DFT results

According to r2SCAN+rVV10, the etch step *HfF + HF(g) → *HfF-F + H (on 1 O), where F is shared with Hf (HF splitting its H-F bond; once the site has reacted with 1 HF) on clean monoclinic HfO2(-111) surface (1.31 nm² cell) (remark: the saddle covers only a later part of the step) has a hafnium-fluorine distance in the transition-state geometry, for the bond that forms of 2.70 Å, an interatomic F-H distance in the activated complex (bond cleaved by the reaction) of 1.91 Å and a lower bound on the magnitude of the transition-state imaginary frequency of 85 cm⁻¹.
According to r2SCAN+rVV10, a C atom (in C12H21O5Ti; bonded to O and 3 C; one of 2 alike) of the adsorbed product of the step O-Ti(C5Me5)(OMe)2* + O3 → O-Ti(OMe)2(C5Me5O3)* (earlier: Ti(C5Me5)(OMe)3 binds at O-H and loses OMe as MeOH) on α-cristobalite SiO2(101) with 4.9 single silanols per nm² (coverage 0.61 per nm²) (remark: the product may have lower forms) has a carbon–oxygen bond length of 1.46 Å, a shortest C–C bond length of 1.51 Å, a largest bond length d(C–C) of 1.58 Å and a height above the topmost non-hydrogen atom of the adsorbate-free surface of 2.6 Å.
According to LAK ΔSCF on r2SCAN geometries, an In atom (with a share of the trapped electrons; neighbours O at 2.11, 2.15, 2.15 and 2.17 Å; nearest metal Ga at 3.03 Å; 2.01 Å from the defect) at an O vacancy (charge 0; the missing O was bonded to 2 In and 1 Ga; nearest metals Ga at 1.4 Å, In at 2.0 Å, In at 2.0 Å, Ga at 3.1 Å and Zn at 3.1 Å) in low-density a-InGaZnO4 (ρ = 4.75 g/cm³) (remark: not checked against measurements; a learned potential made the glass) has an In 3d chemical shift in binding energy, referenced to the average of all In sites in the defect-free film of -0.58 eV.
At the r2SCAN on HSE06 geometries level, C on O's site next to F on O's site in HfZrO4 (Pc) (polar orthorhombic phase, Hf and Zr in alternate (001) planes, charge 0, spin 1/2, on the O site with 1 Hf and 2 Zr at a mean 2.11 Å and the O site with 2 Hf and 2 Zr at a mean 2.19 Å, about C1 symmetry, nucleus: Hf with 6 O at 2.07 to 2.31 Å and 1 C at 2.26 Å, 2.26 Å from the atom with the most spin) (remark: this charge is never the stable one; the isotropic part lacks core polarization) shows a Hf-177 isotropic HFCC of 78.0 MHz and a dipolar ¹⁷⁷Hf hyperfine coupling constant T (A∥ = a_iso + 2T) of 12.7 MHz.
At the HSE06 level, a B_Al-N_i pair in wurtzite aluminum nitride (P63mc, no. 186) (charge 0, spin 1/2, about Cs symmetry, nucleus: Al with 5 N at 1.92 to 2.07 Å, 2.07 Å from the atom with the most spin) (remark: the isotropic part lacks core polarization) shows an aluminum-27 A-tensor principal value closest to zero of -9.08 MHz, an intermediate-magnitude principal value of the ²⁷Al hyperfine tensor of -10.7 MHz and a largest-magnitude principal component of A(²⁷Al) of -10.7 MHz.
At the HSE06 level, Ru on Ga's site in wurtzite GaN (P63mc) (charge -1, spin 2, about Cs symmetry, nucleus: N with 3 Ga at 1.89 to 1.91 Å and 1 Ru at 2.16 Å, 2.16 Å from the atom with the most spin) (remark: the ground state is unsure) shows a ¹⁴N principal hyperfine coupling constant (smallest in magnitude) of 3.99 MHz, a ¹⁴N principal hyperfine coupling constant (middle by magnitude) of 4.64 MHz, an A(¹⁴N) principal value (largest in magnitude) of 6.72 MHz and a core-polarization correction to the ¹⁴N Fermi-contact hyperfine coupling of -1.50 MHz.
At the r2SCAN+rVV10 level, the etch step (*N)2Si(OH)2 + H2O(g) → (*N)Si(OH)3 + *NH (H2O breaking the Si-N back bond; once the site has reacted with 1 H2O) on β-Si3N4(10-10) with 4.5 NH2 and 4.5 NH per nm² (1.32 nm² cell) shows a slab HOMO energy vs. vacuum before the reaction step of -5.20 eV, a LUMO level of the slab before the etch step (E_vac = 0) of -0.91 eV and an outward dipole moment of the cell at the TS relative to the unreacted surface of -0.12 e Å.
At the r²SCAN level, polar orthorhombic (Pca21) HfO2 with Y on 12.5% of the cation sites and W on 6.25% of the cation sites (stress-free, one quasi-random Hf26Y4W2O64 cell) (remark: not checked against measurements) shows an average high-frequency dielectric constant ε_∞ of 4.74.
According to r2SCAN+rVV10, the band of the antisymmetric Si-H stretch of SiH2 bonded to Cl and Si (one mode per cell) at the reacting site after the step SiH2Cl2(g) → SiH2Cl* + Cl* (at the two atoms of one dimer (bare Si and bare Si)) on otherwise H-passivated Si(001)-(2×1) surface (2.4 nm² cell) (remark: not checked against measurements; the product may have lower forms) has an IR intensity per cell with the field normal to the surface of 3.1 km/mol.
According to rev-vdW-DF2//r2SCAN+rVV10, Ru(10-10) slab, initially bare, with S surface coverage of 4.4 atoms per square nanometre (0.92 nm² cell) (remark: r2SCAN+rVV10 missed its lab check on level shifts; r2SCAN+rVV10's magnetism here may be an artefact) has a φ of 4.99 eV and a ΔWF vs. unmodified surface of -0.02 eV.
According to r²SCAN, an In atom (bonded to 6 O; to 7 O without the defect; 2.96 Å from the defect) at interstitial H (charge +1; as a hydroxyl; nearest metals Ga at 2.4 Å, In at 2.5 Å, In at 2.8 Å, In at 2.9 Å and In at 3.0 Å) in amorphous mixed oxide of indium, gallium and zinc in the atomic proportions 3:2:1 (remark: such values missed their lab check, which had only other elements; a learned potential made the glass) has a quadrupole coupling constant C_Q of ¹¹⁵In of -283 MHz and a quadrupolar asymmetry parameter η_Q of 0.58.
According to RPBE//rev-vdW-DF2, the reaction Al(CH3)3* → Al(CH3)2* + CH3* on Al/Rh-terminated RhAl(110) precovered with 7.9 CH3 per nm² (1.01 nm² cell) (remark: the barrier may be too high, as the path starts above the reactants' lowest state; it binds differently on the clean surface; the clean surface's value is doubtful) has a difference in gas-referenced transition-state energy between the covered and clean surfaces (covered − clean) of 3.58 eV.
According to r²SCAN, a Se_C center in cubic diamond (carbon) (net spin 1 μB at charge -1 and 0 μB at charge -2, in a metastable form at charge -1) (remark: such values missed their lab check) has an energy released on relaxing charge state -1 from the equilibrium geometry of charge state -2 to its own of 0.54 eV, a HR factor, q = -1, starting at the q = -2 geometry of 11, an effective vibrational energy ħΩ of the charge -1 state along the -1/-2 configuration coordinate of 50 meV, an energy released on relaxing charge state -2 from the equilibrium geometry of charge state -1 to its own of 0.63 eV, a HR factor, q = -2, starting at the q = -1 geometry of 12 and an effective vibrational energy ħΩ of the charge -2 state along the -1/-2 configuration coordinate of 53 meV.
According to r²SCAN, cleavage fracture on (101) planes in bismuth oxyselenide (Bi2O2Se) (I4/mmm, no. 139) (anti-ThCr2Si2-type structure, cut between atomic planes 1.10 Å apart, with Bi outermost on both sides) has a traction at a rigid opening displacement of 1.4 Å of 6.35 GPa, a traction at a rigid opening displacement of 1.9 Å of 3.82 GPa, a traction at a rigid opening displacement of 2.6 Å of 1.74 GPa and a traction at a rigid opening displacement of 3.6 Å of 0.53 GPa.
According to r2SCAN on HSE06 geometries, a Zn_Ga-Vac_As pair in zinc blende gallium arsenide (F-43m, no. 216) (charge +1, spin 1/2, about Cs symmetry, nucleus: Ga with 3 As at 2.45 to 2.46 Å, with the most spin) (remark: this charge is never the stable one; the isotropic part lacks core polarization; in a test radical the isotropic part was over 25% off the all-electron value) has a gallium-69 contact hyperfine constant of 778 MHz and a b(⁶⁹Ga) (axial hf term, A∥ = a + 2b) of 71.4 MHz.
According to HSE06 on r2SCAN geometries, an O atom (bonded to 4 Zn; 3.29 Å from the defect) at an O vacancy (charge +2; the missing O was bonded to 1 In and 2 Zn; nearest metals In at 2.1 Å, Zn at 2.3 Å, Zn at 2.4 Å, Zn at 3.1 Å and Zn at 3.1 Å) in amorphous InZnO_x (In/Zn = 1/5) (remark: such values missed their lab check; a learned potential made the glass) has an oxygen-17 quadrupolar coupling C_Q of 4.22 MHz.
According to HSE06, a C_O-Mg_Al pair in alpha-alumina (charge -1, spin 1, about C1 symmetry, nucleus: O with 4 Al at 1.85 to 1.97 Å, 2.69 Å from the atom with the most spin) has an isotropic part of the ¹⁷O hyperfine tensor of -14.7 MHz, a ¹⁷O anisotropic HFCC A_aniso (A∥ = A_iso + 2A_aniso) of -3.37 MHz, a C_Q(¹⁷O) of 2.20 MHz, an electric field gradient asymmetry parameter of 0.40, a Voronoi spin population of the atom of 0.043 electrons and a spin-up minus spin-down s occupation in the atom's PAW sphere of 0.003 electrons.
At the LAK on r2SCAN geometries level, an O atom (bonded to 1 In and 2 Ga; to 1 In, 2 Ga and 1 Zn without the defect; 3.34 Å from the defect) at interstitial H (charge -1; as a hydroxyl; nearest metals In at 2.6 Å, In at 2.7 Å, In at 2.7 Å, In at 2.8 Å and In at 2.9 Å) in amorphous mixed oxide of indium, gallium and zinc in the atomic proportions 2:3:1 (remark: such values missed their lab check; a learned potential made the glass; it may ionize in a larger cell; metals trap two of the electrons, and in HSE06 such forms are almost never as stable as charge +1; includes a lasting rearrangement of the glass) shows an oxygen-17 quadrupolar coupling C_Q of 4.60 MHz.
At the HSE06-D3(BJ)//r2SCAN+rVV10 level, the reaction Si3H8(g) → SiH(SiH3)2* + H* (dissociative adsorption; SiH(SiH3)2 goes to the Sn atom and H to the Ge atom) at neighbouring atoms of two dimers in one row (bare Ge and bare Sn) on clean Ge(001)-2×1 (2.56 nm² cell) (remark: not checked against measurements; a state with two lone dangling bonds may have a lower, spin-polarized form) shows a reaction energy relative to the separated reactants of -1.72 eV.